Computed values

Task: estimate the PBE+D3 result for Ba2PSbO6 [Fm-3m].
Answer: atomic volume 13.7 Å^3/atom

Q: What does PBEsol give for ordered Ga0.4Al0.6As0.6Sb0.4 [R3m, no. 160] ((11-20) biaxial strain, ε = +1%)?
A: The total energy per atom referenced to zero strain is 1.717 meV/atom and the half-trace of the in-plane stress tensor (compression negative) is 1.179 GPa.

Task: estimate the optB88-vdW result for SnMgO2 [P4mm, no. 99] (at 3 GPa).
Answer: calculated band gap 1.11 eV

Q: What does GW (G0W0@PBE) give for AlB2N3 [Fmm2, no. 42] (at 1 GPa)?
A: The calculated band gap is 4.16 eV.

Q: What does PBEsol give for a sheet of MnBi2Te4 (biaxial in-plane strain ε = +1.6%)?
A: The calculated band gap is 0.61 eV.

Task: estimate the GW (G0W0@LDA) result for BaTiO3 [Amm2, no. 38].
Answer: calculated lowest direct bandgap 4.642 eV
In the lab, BaTiO3 (tetragonal, P4mm) shows a smallest direct gap of 3.05 eV (single crystal, 298 K, from k^2 extrapolation, optical absorption edge).

Task: estimate the SevenNet-0+D3(BJ) (machine-learned potential) result for ordered Mg0.5Cd0.5SnO3 [R3, no. 146] ((0001) biaxial strain, ε = +1%).
Answer: atomic volume 12.4 Å^3/atom

Q: What does LDA give for ordered GeS0.25Se0.75 [P-1, no. 2]?
A: The effective mass of electrons is 0.24 m_e.

Task: estimate the rev-vdW-DF2 result for MnBiTe3 [C2/m].
Answer: enthalpy of formation -0.09 eV per atom

Task: estimate the revPBE result for NaNdS2 [R-3m] (+1% biaxial strain in the (0001) plane).
Answer: highest spin magnetic moment among all atomic sites 3.132 μB

Task: estimate the GFN1-xTB (tight binding) result for W2MoTaS8 [P-6m2, no. 187].
Answer: C33 88.83 GPa and C44 7.77 GPa

Task: estimate the PET-OMAD-S (machine-learned potential) result for ordered Y3In0.5Al0.5N4 [C2/m, no. 12] (uniaxially strained by +1.5% along [100], zero transverse strain).
Answer: total energy per atom referenced to zero strain 2.887 meV/atom and axial stress under uniaxial loading (tensile positive) 4.609 GPa